First-principles data

formula, space group, system, functional, remark, result
Nb2WCrN4, Amm2, "(001) biaxial strain, ε = +1%", PET-OMat-S (machine-learned potential), -, E_strained − E_unstrained 4.159 meV atom⁻¹; mean in-plane stress (negative in compression) 6.344 GPa
BN, -, "sheet, -2.4% uniaxial strain along the shortest lattice vector", LDA, -, E_strained − E_unstrained 14.84 meV atom⁻¹; uniaxial membrane stress (negative in compression) -7.179 N/m
ordered Na0.8Li0.2Br, I4/mmm, "ε_[001] = -1%, uniaxial", r2SCAN, -, "E_strained − E_unstrained 0.365 meV atom⁻¹; uniaxial stress (+ tensile, − compressive) -0.468 GPa"
Sc5N4P, I4/m, +0.75% biaxial strain in the (001) plane, PET-MAD-S 1.6 (machine-learned potential), -, E_strained − E_unstrained 1.750 meV atom⁻¹; mean in-plane stress (negative in compression) 2.892 GPa
Ge5Si, Imm2, "-3% uniaxial deformation along [100], cell otherwise fixed", PBEsol, -, "E_strained − E_unstrained 10.03 meV atom⁻¹; uniaxial stress (+ tensile, − compressive) -4.882 GPa"
Zn2SnSiO6, R3, applied [0001]–[1-100] shear of +3.38%, CHGNet 0.3.0 (machine-learned potential), -, E_strained − E_unstrained 2.291 meV atom⁻¹; shear stress component 2.113 GPa
MnFe2CoNi8, Pmm2, "ε_[010] = -1.2%, uniaxial", MEAM (force field), -, "E_strained − E_unstrained 0.872 meV atom⁻¹; uniaxial stress (+ tensile, − compressive) -2.061 GPa"
In3AsSb2, I4/mmm, "(001) biaxial strain, ε = -3%", SevenNet-0 (machine-learned potential), -, E_strained − E_unstrained 17.14 meV atom⁻¹; mean in-plane stress (negative in compression) -3.083 GPa
Mo4SSe7, Cm, "+1.6% uniaxial strain along [010], other dimensions held", PET-OMat-S+D3(BJ) (machine-learned potential), -, "E_strained − E_unstrained 2.702 meV atom⁻¹; uniaxial stress (+ tensile, − compressive) 2.697 GPa"
Si7Ge, P-43m, +2.4% biaxial strain in the (001) plane, r2SCAN, -, E_strained − E_unstrained 12.55 meV atom⁻¹; mean in-plane stress (negative in compression) 4.010 GPa
WSeTe, P3m1, -1.2% biaxial strain in the (0001) plane, PBE+rVV10L, -, E_strained − E_unstrained 4.173 meV atom⁻¹; mean in-plane stress (negative in compression) -2.388 GPa
Mn2PtPd5, P4/mmm, +0.8% biaxial strain in the (110) plane, PET-OMat-S (machine-learned potential), -, E_strained − E_unstrained 1.475 meV atom⁻¹; mean in-plane stress (negative in compression) 1.949 GPa
Si7C, P-43m, "under biaxial strain of +1.6% in the (111) plane, other dimensions fixed", PET-OMat-S (machine-learned potential), -, E_strained − E_unstrained 7.031 meV atom⁻¹; mean in-plane stress (negative in compression) 3.893 GPa
Al12As9SbP2, Pm, -1.2% biaxial strain in the (010) plane, PBEsol, doubtful: it includes the strain energy of another functional's geometry, E_strained − E_unstrained -1.065 meV atom⁻¹
InGa2P2As, Imm2, +2.4% uniaxial strain along [100], MACE-MPA-0 (machine-learned potential), -, "E_strained − E_unstrained 3.713 meV atom⁻¹; uniaxial stress (+ tensile, − compressive) 2.068 GPa"
SrPbSn2O6, I-42m, "ε_[110] = -0.5%, uniaxial", SevenNet-0 (machine-learned potential), -, "E_strained − E_unstrained 0.201 meV atom⁻¹; uniaxial stress (+ tensile, − compressive) -0.927 GPa"